Calculated properties

* ClF3 adsorbed on Ir(111), with a quarter layer of O in fcc hollows (2×2), coverage 0.98 per nm², reacted: split into Cl (on Ir) and 3 × F (on Ir), 3 Cl-F bonds opened: vdW-DF2 (remark: not checked against measurements; other products may be lower) energy change on reactive adsorption of the gas-phase molecule (negative if exothermic) -6.49 eV
* one Ru atom on a perfect, vacancy-free 1T-SnS2 ML sheet (freestanding): RPBE on r²SCAN+rVV10 geometries (remark: the same calculation in r2SCAN+rVV10 missed its lab check; may not be converged) Eb at the lowest-energy site, relative to the free atom (positive = bound) 4.44 eV, ETS (through-sheet penetration, free atom = 0) -2.50 eV
* amorphous SiO2 with 4.1 Si-CH3 per nm², O atom (in a molecule with no bond to the surface; bonded to C; one of 6 alike) of intact adsorbed dicobalt hexacarbonyl tert-butylacetylene, coverage 0.69 per nm²: r²SCAN on r²SCAN+rVV10 geometries (remark: one small patch, and a learned potential made the glass) ground-state QTAIM charge of O -1.14 e, final-state Bader charge of O, including the core-hole charge -0.69 e, Bader electrons gained by the adsorbate upon core-hole creation (overestimates the charge transfer) 0.03, CLS_max − CLS_min for O 1s over like atoms (initial state) 0.15 eV
* polar orthorhombic (Pca21) Hf0.5Zr0.5O2 with Mg on 6.25% of the cation sites and compensating vacancies on 3.12% of the O sites, σ = 0, single SQS configuration, Hf15Zr15Mg2O62: HSE06 mean static dielectric constant at fixed strain 22.6, static dielectric tensor component ε11 at fixed strain, with 1 along the long axis a 19.3, b-axis static k value at fixed strain 23.4, static dielectric constant along the polar c axis at fixed strain 25.0
* HfSiO4 (I41/amd), Mo on Si's site: r2SCAN molybdenum Bader net charge at a total defect charge of +2 2.77 e, molybdenum Bader net charge at a total defect charge of +1 2.47 e, molybdenum Bader net charge at a total defect charge of 0 2.18 e, molybdenum Bader net charge at a total defect charge of -1 1.82 e, molybdenum Bader net charge at a total defect charge of -3 1.35 e, molybdenum Bader net charge at a total defect charge of -4 1.14 e
* reaction Ta(N(CH3)2)5(g) + 3/2 [Al(N(CH3)2)3]2(g) → Al3Ta(s) + 9/2 HN(CH3)2(g) + 19/2 CH3NCH2(g) + 5/2 H2(g): rev-vdW-DF2 (remark: this method missed its lab check, putting depositions too far uphill) reaction energy without zero-point or thermal corrections 16.18 eV, ΔG at 200 °C with each gas at 1 bar 3.93 eV, ΔG at 300 °C with each gas at 1 bar 1.67 eV, ΔG at 400 °C with each gas at 1 bar -0.58 eV
* bixbyite indium oxide, calcium dopant on an indium site, 1 × 10²⁰ cm⁻³ defects in the -1 charge state on C2 indium sites, excluding phonon scattering by free carriers: HSE06 (partly with r²SCAN force constants) + T-matrix and Boltzmann transport (remark: the same calculation in r2SCAN missed its lab check on dopants that give free carriers; the defect's scattering is probably a little low) mean defect-induced phonon scattering rate at 0.5 THz 0.0095 ns⁻¹, mean defect-induced phonon scattering rate at 1 THz 0.14 ns⁻¹, mean defect-induced phonon scattering rate at 1.5 THz 0.62 ns⁻¹, mean defect-induced phonon scattering rate at 2 THz 1.9 ns⁻¹, mean defect-induced phonon scattering rate at 3 THz 7.6 ns⁻¹, mean defect-induced phonon scattering rate at 4 THz 31 ns⁻¹
* *CH3CCHC → *CH2CCHC + *H over Ru(10-15): harmonic transition-state theory on r²SCAN+rVV10//rev-vdW-DF2 (remark: the same calculation in rev-vdW-DF2 missed its lab check on barriers) decadic logarithm of the forward rate coefficient in s⁻¹ at 200 °C 9.3, decadic logarithm of the forward rate coefficient in s⁻¹ at 300 °C 9.8, decadic logarithm of the forward rate coefficient in s⁻¹ at 400 °C 10.2, log10(k_rev/s⁻¹) at 300 °C, per site at unit coverages 7.4
* F occupying the oxygen site in underdense a-InGaZnO4 (ρ = 5.53 g cm⁻³), O site with d(O–Ga) = 1.90 Å and d(O–In) = 2.25, 2.25, 2.32 Å in the defect-free cell, εF at CBM, μ = ½E(F2) and ½E(O2): DD-PBE0 (remark: a learned potential made the glass; not checked against measurements; one site in one model) formation energy at charge +1 -0.71 eV
* OH-covered Cu2O(100) (5.6 bridging OH per nm²), a model for native Cu oxide, reaction O-H* + MoOF4 → O-MoOF3* + HF, 1.43 nm² slab cell, gas phase at 10 Pa: transition-state theory on r²SCAN+rVV10 (remark: this method missed its lab check on sticking probabilities; a lower path may exist) decadic logarithm of the reverse reaction rate constant, k in s⁻¹, at 250 °C 8.7, log10 of the reactive sticking probability at 250 °C 0.0
* B-Nb2O5 (C2/c), Si on O's site, on the 8f site with 2 Nb neighbours at a mean 1.94 Å: r²SCAN with HSE06 band edges (remark: a lower state may be missing; a charge may not be stable; a further charge may be stable) upper limit of the stable charge-state range 6 e
* short-circuited Al(001)/BaTiO3(001)/Al(001) capacitor with a tetragonal P4mm film, 16 cation planes thick, ending in TiO2 below and BaO above, fcc Al strained to fit the film, abrupt single-domain model, polarized toward the top interface, polarity named as it started: RPBE on r²SCAN+rVV10 geometries (remark: not checked against measurements; the film lost most of its polarization as it relaxed; an electrode reconstructed; carriers spilled into the film in r2SCAN+rVV10, so barriers and fields reflect a pinned band edge, not the interface; rough, as the potential in the film isn't linear) out-of-plane electric field E_film (negative if opposed to the polarization P) -1.3 MV/cm